GaAs, S substituting for As neighboring Mg substituting for Ga (S$_{\mathrm{As}}$–Mg$_{\mathrm{Ga}}$), charge 0, C3v symmetry by DFT-r2SCAN → mean distance from S to 3 Ga neighbours (for the defect's S, 64-site cell, one k-point) 2.450 Å, bond length Mg-S (at the defect, 64-site cell, one k-point) 2.490 Å, net spin moment 0 μB